Si(100)-(2×1), with one Cl on each dimer atom, one impact of a neutral 50 eV Ar atom, incident at 30° from the normal, on a line that passes 1.19 Å from Cl 1.9 Å above the top and 1.03 Å from Si 1.2 Å below the top, slab at 0 K, depths below the host's highest atom, negative above it
functional: r2SCAN molecular dynamics
remark: one trajectory, not a mean
kinetic energy of the slab (at 0.8 fs): 0.00 eV
kinetic energy of the slab (at 5 fs): 0.00 eV
kinetic energy of the slab (at 9.2 fs): 0.00 eV
kinetic energy of the slab (at 13.5 fs): 0.16 eV
kinetic energy of the slab (at 18 fs): 2.13 eV
kinetic energy of the slab (at 19 fs): 3.13 eV